Simulation summary

formula  symmetry  system  method  remark  result  lab value
trigonal Sr3Al3Ge2SbO14  #150  Ag_Sr defect, on 1 of 6 sublattice sites  HLE17  -  net μ_spin per cell 1.009 Bohr magnetons; maximum atom-resolved spin moment 0.269 Bohr magnetons  -
MgY2Sc  P4mm  -  PET-OMat-S (machine-learned potential)  -  cell volume per atom 28.1 Å³/atom  -
trigonal ordered Ta0.25Nb0.75Co2  #156  neutral Co_Nb defect (next to 12 Co, 3 Nb and 1 Ta), 36-atom supercell, elemental reference states  PET-OMat-S (machine-learned potential)  -  formation enthalpy 0.46 eV  -
trigonal Nb2MoCN2  #156  -  TM  -  N(E) within ~0.4 eV of EF 0.219 states/eV per atom  -
orthorhombic dicalcium stannate (Ca2SnO4)  #55  Ga_Sn defect, on 1 of 8 sublattice sites  r2SCAN meta-GGA  -  substitution energy 2.37 eV  -
purple plague (gold dialuminide)  -  Mn_Al defect, on 1 of 16 sublattice sites  SCAN  -  N(E) within ~0.4 eV of EF 0.315 states/eV per atom; spin polarization near the Fermi level -2.14 %; net μ_spin per cell 4.227 Bohr magnetons; maximum atom-resolved spin moment 4.151 Bohr magnetons  -
orthorhombic barium manganese tetrafluoride (BaMnF4)  #36  (010) facet, d_slab = 15.1 Å  HSEsol  not the ground state  maximum atom-resolved spin moment 4.406 Bohr magnetons  -
orthorhombic CoAl3  #63  neutral V_Al defect (12-fold site), 24-atom cell, Co-rich growth conditions  optB88-vdW  doubtful: it includes the strain energy of another functional's geometry  formation enthalpy 0.95 eV  -
monoclinic AuCuSi2  #10  neutral Si_Au defect, 32 atoms per supercell  DFT (PBEsol)  -  N(E) within ~0.4 eV of EF 0.249 states/eV per atom  -
rhombohedral ordered Ga0.75Al0.25N  #160  C_N defect (site 4 of 4), on 1 of 16 sublattice sites  r2SCAN meta-GGA  -  calculated largest energy gap near the Fermi level 2.076 eV; calculated gap between the highest occupied and lowest unoccupied levels 0.000 eV  Ga0.75Al0.25N (alloy, amorphous): optical gap 4.1 eV (film, from transmission cutoff near 300 nm, UV-visible transmission)
rhombohedral BaCa2Zn2Ga2  #166  (11-20) facet, d_slab = 6.8 Å  DFT (PBEsol)  -  surface formation energy 0.84 J/m²  -
tetragonal BaRuP  #129  (100) facet, d_slab = 4.0 Å  vdW-DF2  doubtful  N(E) within ~0.2 eV of EF 1.225 states/eV per atom  -